Simulation summary

The (100) facet of Al$_2$InAs$_3$ (Pmn2$_1$) (12.3 Å thick layer) was studied in DFT (r2SCAN), where its surface energy equals 0.72 J/m2.
Within mBEEF, Cs3AuO (P63/mmc) is found to have a computed widest gap near the Fermi level of 1.731 eV and a computed gap between filled and empty levels of 1.731 eV.
Al$_2$In$_2$N$_3$P (Pm) was studied in DFT (r2SCAN), where its lattice constant a equals 5.809 Å, its lattice constant b equals 3.446 Å and its lattice constant c equals 6.007 Å.
Sr2PdIn2 (C2/m) was studied in DFT (PBEsol), where its computed band gap equals 0.00 eV.
Within PET-OMAD-S (machine-learned potential), neutral W on the Ir site (next to 12 Ir) in Ir$_7$W (Fm$\bar{3}$m) (in the tungsten-rich limit, using a cell of 32 atoms) is found to have a defect formation energy of -1.33 eV.
Within HSE12, the (110) facet of InAuHf (I4/mmm) (4.8 Å thick layer) is found to have a work function of 4.23 eV.
The (110) facet of Zn$_4$Ag$_2$Ba$_3$ (C2/m) (8.6 Å thick layer) was studied in DFT (r2SCAN), where its work function equals 2.74 eV.
Within hybrid DFT (HSE06), the (100) facet of Pd$_2$CeSi$_2$ (I4/mmm) (4.1 Å thick layer) (remark: doubtful) is found to have a work function of 4.07 eV.
Neutral Mg on the In site (site 4 of 4) in In$_9$Mg$_2$Sr (P4/mmm) (cell size N$_{atoms}$ = 24) was studied in DFT (r2SCAN), where its density of states within about 0.4 eV of the Fermi level equals 0.400 states/eV per atom.
A neutral missing Se atom in PdTeSe (P2$_1$/m) (48-atom supercell, referenced to the pure elements) was studied in PET-OMat-S (machine-learned potential), where its defect formation energy equals 0.92 eV.
Within HISS, a slab model of the (010) surface of CoFe$_3$Mn (thickness: approx. 8 Å, indexing: ordered cell, substitution: Pt for outermost Mn) (remark: doubtful) is found to have a work function of 4.76 eV.
Within DFT (r2SCAN), Ba substituting for Sr (9-fold site) in Nb$_3$Sr$_4$O$_{10}$ (I4/mmm) (1 out of 8) is found to have a substitution energy of 0.24 eV.
Within PET-OMat-S (machine-learned potential), GaAgPd$_2$ (P4/mmm) is found to have a shear modulus (Hill average) of 40.59 GPa, a Young's modulus (Hill average) of 109.7 GPa, an elastic constant C11 of 171.0 GPa, an elastic constant C12 of 91.12 GPa, an elastic constant C13 of 106.9 GPa and an elastic constant C33 of 150.3 GPa.
The (110) facet of RuWTaTi (P4mm) (4.4 Å thick layer) was studied in DFT (PBEsol), where its surface energy equals 2.92 J/m2.
Within DFT (PBEsol), a neutral missing Fe atom (next to 8 Fe) in IrFe$_3$ (Fm$\bar{3}$m) (in the iridium-rich limit, using a cell of 32 atoms) is found to have a defect formation energy of 1.92 eV.
Within hybrid DFT (HSE06), Nb4GaC2P (P-6m2) (remark: doubtful: it includes the strain energy of another functional's geometry) is found to have an energy of formation of -0.82 eV/atom.
A neutral O vacancy (next to 2 Al) in LaAlGeO5 (C2/c) (32-atom cell, from the pure elements) was studied in hybrid DFT (HSE06), where its defect formation energy equals 6.76 eV.
Within DFT (r2SCAN), Co4GaAl3 (Pmmm) is found to have a lattice constant a of 2.832 Å, a lattice constant b of 3.996 Å and a lattice constant c of 7.996 Å.
Within hybrid DFT (HSE06), the (11$\bar{2}$0) facet of SnPbMgSe$_3$ (P3m1) (8.3 Å thick layer) is found to have a mean distance to the nearest neighbour of 2.683 Å, a distance between the film's outermost nuclei of 6.872 Å and a shortest distance between two atoms of 2.578 Å.
The (001) facet of Ir$_2$Ta (I4$_1$/amd) (12.0 Å thick layer) was studied in HSE03, where its work function equals 5.04 eV.
Within BEEF-vdW, the (110) facet of Ni$_5$Ge (Cmme) (4.0 Å thick layer) is found to have a density of states within about 0.2 eV of the Fermi level of 1.549 states/eV per atom, a spin polarisation near the Fermi level of -64.82 % and a largest spin moment on one atom of 0.551 μB.
Within HSE12s, the (001) facet of Al$_8$RhIr$_2$ (Immm) (11.4 Å thick layer) is found to have a computed band gap of 0.00 eV.
Neutral Pd on the Ge site in Pd$_4$Zr$_3$Ge$_2$Si$_2$ (C2/m) (cell size N$_{atoms}$ = 33) was studied in DFT (r2SCAN), where its density of states within about 0.4 eV of the Fermi level equals 0.418 states/eV per atom.
Within r2SCAN+SOC, a neutral missing Hf atom (site 2 of 2) in Hf$_2$ScCaN$_4$ (Imma) (32-atom supercell, referenced to the pure elements) (remark: doubtful: it includes the strain energy of another functional's geometry) is found to have a defect formation energy of 6.98 eV.